crystal & space group & case & functional & net spin moment [Bohr magnetons per atom] \\
\hline
ReWTe$_{4}$ & P$\bar{6}$m2 & m/n superlattice, m = 1, n = 1 & PBEsol+SOC & 0.00 \\
CrIr$_{3}$ & Pm$\bar{3}$m & - & WC & 0.28 \\